Simulation summary

HSE06 (partly with r²SCAN force constants) + T-matrix run on monoclinic ZrO2 (P21/c), As on Zr's site, charge -1 (remark: not checked against measurements; the defect's scattering is probably a little low; a charged defect's resonance can depend on the cell's size; the host's anharmonic force constants fit less well than usual) finished: lowest resonant phonon-scattering frequency (sharp or broad, from the scattering phase shifts) = 8.4 THz
DFT-r2SCAN run on h-boron nitride, B vacancy (VB), spin state with total moment 1 μB for defect charge -2 and 0 μB for defect charge -3, metastable form of the defect at charge -2 (remark: an unsure charge correction; such energies were too low in their lab check) finished: vertical emission energy if radiative (electron capture at charge -2) = 0.42 eV, vertical photoionization energy (electron release from charge -3) = 2.14 eV, vertical emission energy if radiative (hole capture at charge -3) = 2.64 eV, vertical photoionization energy (hole release from charge -2) = 4.36 eV
r²SCAN+rVV10//rev-vdW-DF2 run on reaction Cu(CF3C(O)CC(CF3)O)(cod)* → Cu(cod)* + CF3C(O)CC(CF3)O* on Cu(111), cod: 1,5-cyclooctadiene (remark: this method puts whole depositions too far uphill) finished: reaction energy (each species adsorbed separately) = -0.09 eV
r²SCAN on r²SCAN+rVV10 geometries run on α-cristobalite SiO2(101) slab with single (Q3) silanols at a coverage of 4.9 nm⁻², Mo atom (in a molecule with no bond to the surface; bonded to 4 N) of intact adsorbed Mo(NMe2)4, θ = 0.61 nm⁻² finished: Bader charge of Mo (ground state) = 1.81 e, Bader charge of Mo (with the core hole, counting its charge) = 1.59 e, adsorbate's gain of Bader electrons with the core hole (which overstates the charge transfer) = 0.07
DFT-r2SCAN run on V2AlC (P63/mmc), Pd migration by the vacancy mechanism, on Al's site, paired with a vacancy of Al finished: magnetic moment of Pd (in the lowest state) = 0 μB, relaxation volume (in the lowest state) = 1.3 Å³, shortest Pd-V distance (in the lowest state) = 2.75 Å, shortest Pd-Al distance (in the lowest state) = 2.78 Å
r²SCAN+rVV10 on r²SCAN geometries run on Ge (Fd-3m), cleavage on the (111) plane, cut between atomic planes 2.46 Å apart (remark: not checked against measurements) finished: relaxed work of separation (both faces together, in the 1×1 cell) = 2.72 J/m², rigid work of separation (both faces together, unrelaxed) = 2.74 J/m², peak traction (in rigid separation, estimated at r2SCAN's peak opening) = 17.8 GPa
DD-RSH-CAM run on tetragonal lead titanium oxide (P4mm), W-for-Ti substitution (WTi) (remark: spin-orbit coupling matters here, and is left out; less sure for a partly filled d or f shell) finished: transition level below conduction band (+1/0) = 0.38 eV
rev-vdW-DF2 run on HCOOH adsorbed on the (111) face of rhodium after preadsorption of 1.9 C5H4CH3 groups per nm², 1.57 nm² surface supercell (remark: this method missed its lab check on clean surfaces) finished: adsorption energy (negative if bound) = -0.63 eV